Calculated properties

With DFT-r2SCAN, we obtain for Ti3Mn5P4 (Pm) a nearest neighbours (Mn–P) of 2.31 Å and a nearest neighbours (Ti–P) of 2.53 Å.
With DFT-r2SCAN, we obtain for Mg₄PdIn (I4/mcm, #140) a width of hyperbolic range of 0.00 eV and a mean interband ε2 from 800 to 2500 nm of 45.